Computed values

1. FeSeO4 in #31, (1 0 0) face, film thickness 11.9 Å: HSE12 (remark: not the ground state; doubtful: the cell isn't fully relaxed) ionization energy 7.63 eV
2. YScInN3 in Pmmn, (010) surface, 9.4 Å film: DFT (PBEsol) ionization energy 3.91 eV
3. PoSbBr in #156, 2D form, 2 monolayers: HSE06+D3(BJ) (remark: doubtful) ionization energy 6.75 eV
4. ZnCd4S4Se in #44, (1 0 0) face, film thickness 8.1 Å: DFT (LDA) ionization energy 5.90 eV